{"compound": "C", "space_group": "Fd-3m", "system": "B on C's site next to Sn on C's site, charge 0, spin 1/2, about C3v symmetry, nucleus: C with 4 C at 1.52 to 1.54 Å, 3.62 Å from the atom with the most spin, mean of 3 alike", "method": "r2SCAN on HSE06 geometries", "remark": "in a test radical the isotropic part was over 25% off the all-electron value", "isotropic ¹³C hyperfine coupling constant [MHz]": 16.3, "axial component b of the carbon-13 hyperfine tensor (A∥ = a + 2b) [MHz]": 2.37}
{"compound": "InP", "system": "(C_P–C_P) defect complex, charge +1, spin 1/2, about Cs symmetry, nucleus: C with 1 C at 1.26 Å and 1 In at 2.35 Å, part of the defect, 4.14 Å from the atom with the most spin", "method": "r2SCAN on HSE06 geometries", "remark": "this charge is never the stable one; in a test radical the isotropic part was over 25% off the all-electron value", "isotropic ¹³C hyperfine coupling constant [MHz]": -5.32, "axial component b of the carbon-13 hyperfine tensor (A∥ = a + 2b) [MHz]": 0.13}